Compound & Space group & Functional & m$_{h}$ (∥ ab) [mₑ] \\
\hline
KHg2O2I & P6222 & r2SCAN+rVV10 & 0.98 \\